Computed values

compound  system  theory  remark  kinetic isotope effect on the forward rate, hydrogen over deuterium (at 125 °C)  kinetic isotope effect on the forward rate, hydrogen over deuterium (at 400 °C)  kinetic isotope effect on the reverse rate, hydrogen over deuterium (at 125 °C)  kinetic isotope effect on the reverse rate, hydrogen over deuterium (at 400 °C)
Ga dangling bond back-bonded to three N atoms near the interface of SiO₂ on the polar faces of GaN  0.7 Å into the GaN from interface 1, the Ga face, (0001), of GaN against SiO2, total charge 0, reaction: Ga-Cl + H2O → Ga-OH + HCl  r2SCAN + harmonic transition-state theory  one path at one site in one model; only H's modes are counted, with one too many at the saddle; no tunnelling; not checked against measurements  2.1  1.4  1.2  1.1
near-interface N dangling bond with mixed back bonds (two Al, one Ga) for SiO₂ on polar-oriented Al₀.₂₅Ga₀.₇₅N  0.8 Å into the Al0.25Ga0.75N from interface 2, the N face, (000-1), of Al0.25Ga0.75N against SiO2, total charge 0, reaction: N-H + H′2 → N-H′ + HH′  r2SCAN + harmonic transition-state theory  one path at one site in one model; only H's modes are counted; no tunnelling; not checked against measurements  3.3  2.6  3.3  2.6
Si DB backed by three O atoms near the Si₀.₇₅Ge₀.₂₅(110)/SiO₂ interface, Si₀.₇₅Ge₀.₂₅ strained to Si  4.3 Å into the amorphous SiO2 from interface 2, total charge 0, reaction: Si-F + H2O → Si-OH + HF  r2SCAN + harmonic transition-state theory  one path at one site in one model; only H's modes are counted, with one too many at the saddle; no tunnelling; not checked against measurements  2.6  1.7  1.9  1.4